First-principles data

1. KLiNp2Se4 (space group Cmcm): r2SCAN+rVV10 magnetic moment 0.00 Bohr magnetons per atom
2. Fe<sub>5</sub>Al<sub>3</sub>B<sub>2</sub> (space group P4/mbm): r2SCAN meta-GGA magnetic moment 0.00 Bohr magnetons per atom
3. Tl<sub>4</sub>CaPu<sub>3</sub>O<sub>12</sub> (space group Im-3m): r2SCAN+U magnetic moment 0.30 Bohr magnetons per atom
4. FeCo<sub>2</sub>RhN (space group P4/mmm): r2SCAN meta-GGA magnetic moment 1.50 Bohr magnetons per atom
5. Heusler Ni2MnGe (space group Fm-3m): r2SCAN meta-GGA magnetic moment 1.08 Bohr magnetons per atom
6. YZrMn<sub>4</sub>Ge<sub>4</sub> (space group P4/mmm): r2SCAN meta-GGA magnetic moment 0.00 Bohr magnetons per atom
7. CoPdO<sub>3</sub> (space group R-3): r2SCAN+U magnetic moment 0.00 Bohr magnetons per atom
8. Pb2FeO2BrCl (space group Cm): r2SCAN+U+rVV10 magnetic moment 0.00 Bohr magnetons per atom
9. ordered Zr<sub>0.5</sub>Ti<sub>0.5</sub>Co (space group Cmcm): r2SCAN meta-GGA magnetic moment 0.47 Bohr magnetons per atom
10. YZr<sub>2</sub>Rh<sub>2</sub> (space group I4/mmm): r2SCAN meta-GGA magnetic moment 0.00 Bohr magnetons per atom
11. Hg2CrTa2Se6 (space group C2/m): r2SCAN+rVV10 magnetic moment 0.18 Bohr magnetons per atom
12. BaBiCr<sub>2</sub>O<sub>8</sub> (space group C2/m): r2SCAN+U magnetic moment 0.08 Bohr magnetons per atom
13. PbFe(BO<sub>3</sub>)<sub>2</sub> (space group R-3): r2SCAN+U magnetic moment 0.40 Bohr magnetons per atom
14. MnAg5Au6 (space group Immm): r2SCAN meta-GGA magnetic moment 0.00 Bohr magnetons per atom
15. Co8Ge2B3 (space group Pmmn): r2SCAN meta-GGA magnetic moment 0.00 Bohr magnetons per atom
16. Eu<sub>3</sub>Os<sub>4</sub>Ge<sub>13</sub> (space group Pm-3n): r2SCAN meta-GGA magnetic moment 0.00 Bohr magnetons per atom